| formula | symmetry | case | method | remark | result |
|---|---|---|---|---|---|
| Sc₄CuRuAg₄ | Cmmm | - | PBEsol | - | density of states within about 0.4 eV of the Fermi energy 0.559 states/eV per atom; isotropic shear modulus μ (Hill approximation) 38.53 GPa; polycrystalline Young's modulus (Hill) 103.8 GPa; Γ-point frequency of the computational cell's topmost phonon branch 260.3 cm⁻¹; ν (Hill average) 0.347; longitudinal wave velocity of the polycrystalline aggregate 4.702 km s⁻¹ |
| MnHfBr₆ | R3̄ | - | PBEsol+DMFT | - | largest local d moment surviving at long times in the paramagnet 4.859 Bohr magnetons; largest unscreened (instantaneous) d-shell local moment 4.874 Bohr magnetons |
| BaSrZn₃O₅ | Amm2 | - | HSE06 | doubtful | theoretical E_g (direct) 1.884 eV |
| SbTe2 | C2/m | on the lattice of AsTe2 | r2SCAN | - | frequency of the lowest Γ-point optical mode (negative values denote imaginary frequencies) 34.85 cm⁻¹ |
| TiPdNiIn | F4̄3m | - | r2SCAN | - | theoretical VBM–CBM gap 0.00 eV |
| RbBiSe₂ | R3̄m | cell parameters taken from RbBiS₂ | PBEsol | - | theoretical E_g (direct) 1.428 eV |
| Ba2CaPbS4 | P2/m | - | RS-DDH | - | theoretical VBM–CBM gap 3.13 eV |
| ZnLi₃ | Pm3̄m | cell parameters taken from ZnAg₃ | PET-OMAD-S (machine-learned potential) | without LO-TO splitting | highest-frequency Γ mode without LO–TO splitting 408 cm⁻¹ |
| Ag₂CuTaTe₄ | P4̄2m | - | PBEsol | - | volume per atom 29.1 Å³ per atom |
| CsLaIn₂Br₆ | R3 | - | PET-OMat-S (machine-learned potential) | - | enthalpy of formation -1.59 eV per atom |
| YFCl₂ | P6₃/mmc | - | r²SCAN+D3(BJ) | - | frequency of the lowest Γ-point optical mode (negative values denote imaginary frequencies) 23.00 cm⁻¹ |
| Zr₅Te | Cmmm | 8 GPa | HSE06 | without LO-TO splitting | highest-frequency Γ mode without LO–TO splitting 214 cm⁻¹ |